Computed values

| Crystal | Symmetry | Case | Method | Remark | Result |
|---|---|---|---|---|---|
| Ag2La2ON3 | Pm | - | HSE06 | - | V/N 15.3 Å³/atom |
| SrCaAg2Cu2Si4 | C222 | - | PBEsol | - | bulk modulus B_0 92 GPa |
| ordered Hf1.5Ti0.5Rh | P4mm | -2.25% biaxial strain in the (001) plane | r2SCAN | - | DOS near E_F (about ±0.2 eV) 0.559 states/eV per atom; strain energy 11.66 meV/atom; average in-plane normal stress (+ tensile, − compressive) -4.854 GPa |
| BaSrCuO2Se | I4/mmm | - | LDA+U | doubtful: it includes the strain energy of another functional's geometry | enthalpy of mixing ΔH_mix from the P4/mmm end members Ba2CuO2Se and Sr2CuO2Se 16.01 meV/atom |
| ordered Cd0.25Zn0.75Te0.25Se0.75 | Pm | - | HSE06 | - | average distance between Se and its 4 nearest neighbours 2.534 Å; average distance between Te and its 4 nearest neighbours 2.666 Å |
| MgYPt4 | F-43m | - | r2SCAN | without LO-TO splitting | top zone-centre optical mode 248 cm-1 |
| 4Hb-tantalum disulphide | - | +1% biaxial strain in the (0001) plane, other dimensions held | rVV10 | - | lowest ω_opt(Γ) (< 0 if imaginary) 18.13 cm-1 |
| TiWP | Pmmn | - | PBEsol | - | DOS near E_F (about ±0.2 eV) 0.632 states/eV per atom; Voigt–Reuss–Hill shear modulus 95.84 GPa; VRH Young's modulus 250.3 GPa; orientationally averaged unscreened plasma frequency 3.991 eV; direction-averaged ρλ 12.33 10⁻¹⁶ Ω m²; Poisson's ratio (Voigt–Reuss–Hill average) 0.306 |
| MgLaCuGa | F-43m | - | HSE06 | - | stiffness matrix element C44 28.28 GPa; Poisson's ratio (Voigt–Reuss–Hill average) 0.301; isotropic aggregate V_P 4.099 km s⁻¹; polycrystalline shear wave velocity 2.188 km s⁻¹; θ_D from the mean sound velocity 261.1 K |
| Ti2Pd3 | C2/m | - | HSE06 | doubtful: it relaxed to a cell whose proportions differ from the given one's by over 8% | DOS near E_F (about ±0.2 eV) 0.464 states/eV per atom |
| Na2CuAs | Cmcm | - | r2SCANh | - | computed VBM–CBM gap 1.37 eV |
| HfNi2Si2 | I4/mmm | +2% uniaxial strain along [001] | PET-OMat-S (machine-learned potential) | - | V/N 13.6 Å³/atom |
| Ba2SrB2O6 | R-3m | - | PBEsol | - | bulk modulus B_0 83 GPa |
| MgZn2Se3 | I-4m2 | -1% biaxial strain in the (001) plane | WC | - | strain energy 1.197 meV/atom; average in-plane normal stress (+ tensile, − compressive) -0.674 GPa |
| TaZnAl2 | I-4m2 | - | LAK | - | formation energy per atom -0.21 eV per atom |
| Cs2Rb2AuI2Cl | P2/m | - | r2SCAN+D4 | - | V/N 47.7 Å³/atom |
| InB3Sb2As2 | Amm2 | - | PBEsol+D3(BJ) | - | DOS near E_F (about ±0.2 eV) 0.187 states/eV per atom |
| Ag2HgSnS4 | I-42m | - | BEEF-vdW | - | V/N 26.2 Å³/atom |
| Mg3CdS4 | P-43m | -0.75% uniaxial strain along [001] | HSEsol | - | computed minimum direct band gap 3.712 eV; strain energy 0.134 meV/atom; uniaxial stress σ (positive in tension) -0.221 GPa |
| AuCuHgSnS4 | I-4 | - | PBE0 | - | computed minimum direct band gap 1.073 eV |
| Ca2AuO2Br | R-3m | - | PBEsol | - | ε(0) 9.3 |
| Ti2S2SeTe | P3m1 | - | rVV10 | - | lowest ω_opt(Γ) (< 0 if imaginary) 31.17 cm-1 |
| Ce2O2Te (cerium oxytelluride) | P-3m1 | - | MACE-MPA-0 (machine-learned potential) | - | Voigt–Reuss–Hill shear modulus 46.77 GPa; VRH Young's modulus 117.1 GPa; stiffness matrix element C11 123.4 GPa; stiffness matrix element C12 43.27 GPa; stiffness matrix element C13 56.27 GPa; stiffness matrix element C33 155.5 GPa |
| AgBC4PN3 | R3m | - | PBEsol | doubtful | CBM effective mass 3.24 mₑ |
| In3B2P2Sb3 | R3m | - | HSE06 | - | computed VBM–CBM gap 0.00 eV |
| ordered Hf0.75Zr0.25N | Cmmm | - | r2SCAN | - | V/N 11.7 Å³/atom |
| TlInCl3 | R3 | +1.5% biaxial strain in the (0001) plane | HSE06 | - | computed VBM–CBM gap 2.78 eV |
| MnHfSb2 | P-3m1 | - | LAK | - | DOS near E_F (about ±0.4 eV) 0.362 states/eV per atom; spin polarization near E_F -0.18 %; largest atomic spin magnetic moment 4.028 μB |
| Ti3MoAl2 | P-3m1 | - | PBEsol | without LO-TO splitting | top zone-centre optical mode 375 cm-1 |
| ordered BaScAgS2Te0.5Se0.5 | Amm2 | - | SevenNet-0 (machine-learned potential) | - | V/N 25.1 Å³/atom |
| Ni4Zn3Al | I4/mmm | - | HSE06 | - | V/N 11.8 Å³/atom |
| Pt5AlSi | P4/mmm | - | PET-OMat-S (machine-learned potential) | - | Voigt–Reuss–Hill shear modulus 78.18 GPa; VRH Young's modulus 208.1 GPa; stiffness matrix element C11 274.1 GPa; stiffness matrix element C12 179.0 GPa; stiffness matrix element C13 159.7 GPa; stiffness matrix element C33 297.2 GPa |